SbLaO3 (R3m)
functional: DFT-LDA
calculated band gap: 3.4 eV

MnFeCo6B4 (Amm2)
functional: r²SCAN
net moment: 1.1 μB/atom

Cu3Au-type PtNi3, -1% equibiaxial strain in (110)
functional: WC
density of states within about 0.2 eV of the Fermi level: 1.643 states/eV per atom
mean Fermi velocity: 2.520 10⁵ m/s
spin polarisation near the Fermi level: -59.91 %
largest spin moment on one atom: 0.688 μB

Mn4CN (Fdd2)
functional: GGA-PBEsol
net moment: 1.1 μB/atom

ordered MgGeP0.5As0.5Bi (C2)
functional: vdW-DF-cx
energy of formation: 0.0 eV/atom

BaCuZnSn (R3m)
functional: HSE03
calculated band gap: 0.0 eV

Zr2RuSi2 (Immm), -1% axial strain in the [001] direction
functional: HSE
density of states within about 0.2 eV of the Fermi level: 0.423 states/eV per atom
energy relative to the unstrained cell: 1.632 meV/atom
uniaxial stress, positive in tension: -3.107 GPa

Zr2TaC3 (P-3m1)
functional: MS0
energy of formation: -0.8 eV/atom

SrLaO4 (Cm), +1.5% equibiaxial strain in (100)
functional: r²SCAN
lattice constant a: 6.890 Å
lattice constant b: 4.155 Å
lattice constant c: 6.913 Å
density: 4.915 g/cm³
mean distance to the nearest neighbour: 2.020 Å
longest distance from O to its first shell of neighbours: 2.618 Å

AgGa2AsSe2 (I-4m2)
functional: evGW@r²SCAN
calculated smallest direct gap: 0.947 eV

CaCuAl (P-62m)
functional: GGA-PBEsol
elastic constant C33: 102.7 GPa
elastic constant C44: 43.48 GPa
Poisson's ratio (Hill average): 0.260
longitudinal speed of sound in a polycrystal: 5.405 km/s
transverse speed of sound in a polycrystal: 3.080 km/s
elastic Debye temperature: 380.2 K

K2MgTiTe4 (I-42m)
functional: PET-OMAD-S (machine-learned potential)
volume: 32 Å³/atom